Computed values

[DFT (r2SCAN)] In-Ga-Zn oxide (amorphous, 2:1:1 metal atomic ratio), In atom (bonded to 5 O; 2.95 Å from the defect) at interstitial H (charge -1; as a hydroxyl; nearest metals Zn at 2.1 Å, Zn at 2.3 Å, Ga at 2.3 Å, In at 2.7 Å and In at 3.0 Å) (remark: such values missed their lab check, which had only other elements; a learned potential made the glass; it may ionize in a larger cell; metals trap two of the electrons, and in HSE06 such forms are almost never as stable as charge +1): QCC C_Q for In-115 = 192 MHz, electric field gradient asymmetry parameter = 0.32
[DFT (r2SCAN)] amorphous InGaZnO4 of low density (5.53 g/cm³), In atom (with a share of the trapped electrons; neighbours O at 2.22, 2.23 and 2.26 Å; H at 1.82 Å; nearest metal In at 2.84 Å; 1.82 Å from the defect) at an O vacancy holding one H (charge -1; as H on metal; the missing O was bonded to 4 In; nearest metals In at 1.9 Å, In at 2.0 Å, In at 2.5 Å, In at 2.7 Å and Ga at 3.6 Å) (remark: such values missed their lab check, which had only other elements; a learned potential made the glass; metals trap two of the electrons, and in HSE06 such forms are almost never as stable as charge +1; includes a lasting rearrangement of the glass): QCC C_Q for In-115 = -336 MHz, electric field gradient asymmetry parameter = 0.34
[DFT (r2SCAN)] In-Ga-Zn oxide (amorphous, 1:2:1 metal atomic ratio), In atom (bonded to 5 O at 2.05 to 2.24 Å), defect-free, melt-quenched sample 2 (remark: such values missed their lab check, which had only other elements; a learned potential made the glass): QCC C_Q for In-115 = 256 MHz, electric field gradient asymmetry parameter = 0.58
[r2SCAN with semicore states] amorphous oxide of In and Zn in the atomic ratio 1:1, In atom (bonded to 6 O at 2.11 to 2.30 Å), defect-free, melt-quenched sample 2 (remark: such values missed their lab check, which had only other elements; a learned potential made the glass): QCC C_Q for In-115 = 183 MHz
[LAK on r2SCAN geometries] In-Ga-Zn oxide (amorphous, 1:4:1 metal atomic ratio), In atom (bonded to 5 O; 4.00 Å from the defect) at an O vacancy holding one H (charge +1; as H on metal; the missing O was bonded to 3 Ga; nearest metals Ga at 1.8 Å, Ga at 2.0 Å, Ga at 2.1 Å, Ga at 2.8 Å and Ga at 3.4 Å) (remark: such values missed their lab check, which had only other elements; a learned potential made the glass): QCC C_Q for In-115 = -275 MHz
[DFT (r2SCAN)] In-Ga-Zn oxide (amorphous, 4:1:1 metal atomic ratio), In atom (bonded to 5 O; 3.52 Å from the defect) at interstitial H (charge -1; as a hydroxyl; nearest metals In at 2.3 Å, Zn at 2.4 Å, In at 2.6 Å, In at 2.7 Å and In at 3.4 Å) (remark: such values missed their lab check, which had only other elements; a learned potential made the glass; it may ionize in a larger cell; metals trap two of the electrons, and in HSE06 such forms are almost never as stable as charge +1; includes a lasting rearrangement of the glass): QCC C_Q for In-115 = -104 MHz, electric field gradient asymmetry parameter = 0.75
[r2SCAN with semicore states] amorphous oxide of In and Zn in the atomic ratio 1:5, In atom (bonded to 5 O at 2.13 to 2.30 Å), defect-free, melt-quenched sample 2 (remark: such values missed their lab check, which had only other elements; a learned potential made the glass): QCC C_Q for In-115 = 274 MHz
[HSE06 on r2SCAN geometries] In-Ga-Zn oxide (amorphous, 2:2:1 metal atomic ratio), In atom (bonded to 5 O at 2.09 to 2.23 Å) (the higher in coupling of 2 such), defect-free, melt-quenched sample 5 (remark: such values missed their lab check, which had only other elements; a learned potential made the glass): QCC C_Q for In-115 = 302 MHz
[LAK on r2SCAN geometries] amorphous In-Ga-Zn oxide (In:Ga:Zn = 3:1:2), In atom (bonded to 6 O at 2.07 to 2.49 Å), defect-free, quenched sample 3 (remark: such values missed their lab check, which had only other elements; a learned potential made the glass): QCC C_Q for In-115 = 280 MHz
[LAK on r2SCAN geometries] In-Ga-Zn oxide (amorphous, 10:1:1 metal atomic ratio), In atom (bonded to 5 O; 3.63 Å from the defect) at an O vacancy (charge 0; the missing O was bonded to 3 In; nearest metals In at 1.8 Å, In at 2.3 Å, In at 2.3 Å, In at 3.1 Å and In at 3.6 Å) (remark: such values missed their lab check, which had only other elements; a learned potential made the glass; it may ionize in a larger cell): QCC C_Q for In-115 = -125 MHz
[LAK on r2SCAN geometries] In-Ga-Zn oxide (amorphous, 2:1:3 metal atomic ratio), In atom (bonded to 5 O; to 6 O without the defect; 3.77 Å from the defect) at an O vacancy holding one H (charge -1; as H on metal; the missing O was bonded to 1 In and 2 Zn; nearest metals Zn at 1.9 Å, Zn at 2.2 Å, In at 2.4 Å, In at 2.8 Å and Zn at 3.1 Å) (remark: such values missed their lab check, which had only other elements; a learned potential made the glass; it may ionize in a larger cell; metals trap two of the electrons, and in HSE06 such forms are almost never as stable as charge +1): QCC C_Q for In-115 = -211 MHz
[DFT (r2SCAN)] amorphous In2O3, In atom (with a share of the trapped electrons; neighbours O at 2.08, 2.09, 2.27 and 2.31 Å; nearest metal In at 2.83 Å; 2.79 Å from the defect) at interstitial H (charge -1; as a hydroxyl; nearest metals In at 2.6 Å, In at 2.7 Å, In at 2.8 Å, In at 2.8 Å and In at 3.1 Å) (remark: such values missed their lab check, which had only other elements; a learned potential made the glass; it may ionize in a larger cell; metals trap two of the electrons, and in HSE06 such forms are almost never as stable as charge +1; includes a lasting rearrangement of the glass): QCC C_Q for In-115 = 311 MHz, electric field gradient asymmetry parameter = 0.79
[DFT (r2SCAN)] In-Ga-Zn oxide (amorphous, 5:1:6 metal atomic ratio), In atom (bonded to 6 O; 3.47 Å from the defect) at an O vacancy (charge +2; the missing O was bonded to 2 In and 1 Zn; nearest metals Zn at 2.1 Å, In at 2.4 Å, In at 2.4 Å, Zn at 3.0 Å and In at 3.3 Å) (remark: such values missed their lab check, which had only other elements; a learned potential made the glass; includes a lasting rearrangement of the glass): QCC C_Q for In-115 = -299 MHz, electric field gradient asymmetry parameter = 0.87
[DFT (r2SCAN)] amorphous In-Ga-Zn oxide (In:Ga:Zn = 1:1:2), In atom (with a share of the trapped electrons; neighbours O at 2.12, 2.35 and 2.44 Å; nearest metal Zn at 2.85 Å; 2.89 Å from the defect) at interstitial H (charge -1; as a hydroxyl; nearest metals Zn at 2.3 Å, Zn at 2.5 Å, Zn at 2.6 Å, In at 2.9 Å and Zn at 2.9 Å) (remark: such values missed their lab check, which had only other elements; a learned potential made the glass; it may ionize in a larger cell; metals trap two of the electrons, and in HSE06 such forms are almost never as stable as charge +1; includes a lasting rearrangement of the glass): QCC C_Q for In-115 = -364 MHz, electric field gradient asymmetry parameter = 0.20
[LAK on r2SCAN geometries] amorphous oxide of In and Zn in the atomic ratio 5:1, In atom (bonded to 6 O; 3.96 Å from the defect) at an O vacancy holding one H (charge +1; as H on metal; the missing O was bonded to 4 In and 1 Zn; nearest metals Zn at 1.9 Å, In at 2.4 Å, In at 2.6 Å, In at 2.8 Å and In at 2.8 Å) (remark: such values missed their lab check, which had only other elements; a learned potential made the glass): QCC C_Q for In-115 = -178 MHz
[DFT (r2SCAN)] amorphous oxide of In and Ga in the atomic ratio 1:2, In atom (bonded to 6 O; 3.64 Å from the defect) at an O vacancy (charge 0; the missing O was bonded to 2 In and 1 Ga; nearest metals Ga at 1.6 Å, In at 1.9 Å, In at 2.4 Å, Ga at 3.0 Å and Ga at 3.4 Å) (remark: such values missed their lab check, which had only other elements; a learned potential made the glass): QCC C_Q for In-115 = 138 MHz, electric field gradient asymmetry parameter = 0.55
[HSE06 on r2SCAN geometries] In-Ga-Zn oxide (amorphous, 1:3:2 metal atomic ratio), In atom (bonded to 6 O at 2.04 to 2.62 Å), defect-free, melt-quenched sample 5 (remark: such values missed their lab check, which had only other elements; a learned potential made the glass): QCC C_Q for In-115 = -239 MHz
[HSE06 on r2SCAN geometries] In-Ga-Zn oxide (amorphous, 2:1:2 metal atomic ratio), In atom (neighbours O at 2.08, 2.13, 2.19, 2.26, 2.28 and 2.29 Å; nearest metal Ga at 3.00 Å; 3.1 Å from the defect) at interstitial H (charge +1; as a hydroxyl; nearest metals Ga at 2.3 Å, Ga at 2.3 Å, Zn at 2.7 Å, In at 2.8 Å and Zn at 3.0 Å) (remark: such values missed their lab check, which had only other elements; a learned potential made the glass): QCC C_Q for In-115 = 191 MHz, electric field gradient asymmetry parameter = 0.57
[r2SCAN with semicore states] In-Ga-Zn oxide (amorphous, 5:1:3 metal atomic ratio), In atom (bonded to 5 O at 2.05 to 2.33 Å), defect-free, melt-quenched sample 3 (remark: such values missed their lab check, which had only other elements; a learned potential made the glass): QCC C_Q for In-115 = -320 MHz
[DFT (r2SCAN)] amorphous oxide of In and Ga in the atomic ratio 3:1, In atom (bonded to 6 O; 3.54 Å from the defect) at interstitial H (charge -1; as a hydroxyl; nearest metals In at 2.6 Å, In at 2.6 Å, In at 2.6 Å, In at 2.8 Å and In at 3.1 Å) (remark: such values missed their lab check, which had only other elements; a learned potential made the glass; it may ionize in a larger cell; metals trap two of the electrons, and in HSE06 such forms are almost never as stable as charge +1; includes a lasting rearrangement of the glass; the sign means little, as η is near 1): QCC C_Q for In-115 = -202 MHz, electric field gradient asymmetry parameter = 0.94
[DFT (r2SCAN)] amorphous oxide of In and Ga in the atomic ratio 1:1, In atom (bonded to 5 O; to 6 O without the defect; 2.61 Å from the defect) at an O vacancy holding one H (charge -1; as H on metal; the missing O was bonded to 4 In; nearest metals In at 2.1 Å, In at 2.3 Å, In at 2.3 Å, In at 2.6 Å and Ga at 3.1 Å) (remark: such values missed their lab check, which had only other elements; a learned potential made the glass; it may ionize in a larger cell; metals trap two of the electrons, and in HSE06 such forms are almost never as stable as charge +1): QCC C_Q for In-115 = -334 MHz, electric field gradient asymmetry parameter = 0.66